1. PtAu (space group Pm-3m): DFT (PBEsol) crystal density 20.32 g cm⁻³, avg. NN distance rNN 2.751 Å, cell parameter a 3.176 Å, min. NN distance for Au 2.751 Å